## dicobalt silicide (Fm3̄m, No. 225), on the lattice of Ir2Si
MACE-MPA-0 (machine-learned potential) results
remark: without LO-TO splitting
top optical phonon: 246 cm-1

## AgZnSO₄F (C2/c, No. 15)
SevenNet-l3i5 (machine-learned potential) results
remark: without LO-TO splitting
top optical phonon: 1025 cm-1

## Ba₂AgAuO₄ (C2/m, No. 12), +2.25% shear strain between [100] and [001]
HSE06 hybrid DFT results
remark: without LO-TO splitting
top optical phonon: 574 cm-1

## ZrAgGe₂ (P4/nmm, No. 129)
SevenNet-l3i5 (machine-learned potential) results
remark: without LO-TO splitting
top optical phonon: 211 cm-1